First-principles data

| compound | symmetry | case | theory | remark | result |
|---|---|---|---|---|---|
| Cu$_{2}$YBaSi$_{2}$ | P-3m1 | - | LDA | - | enthalpy of formation -0.5 eV/atom |
| V2MoS6 | P-1 | on the lattice of V2MoSe6 | HSE06 | doubtful | calculated band gap E$_{g}$ 0.3 eV |